PBE+D3(BJ) predicts that a nanosheet of In₂Ga₂SSe₃ (Cm) (number of layers: 1) has a cleavage energy of 0.30 J/m2.